Calculated properties

a mean-field microkinetic model on rev-vdW-DF2 (worse than guessing on published processes) predicts that three-step thermal Cu ALD (Cu(acac)2 → O2 → NH3) on Cu(111) (doses: 10 Pa for 2 s then 100 Pa for 10 s then 100 Pa for 10 s, with 5 s purges, acac: acetylacetonate) (remark: this model missed its lab check; the precursor already loosens a ligand as it lands; the model has no sink for the precursor's carbon, so any that stays limits growth; saturation is unsure, as dense layers rebuild the surface; unlimited, CVD-like growth from an endless supply of gas, with solid C favoured) has a net Cu gain per ALD cycle at a substrate temperature of 400 °C of 480 atoms/nm².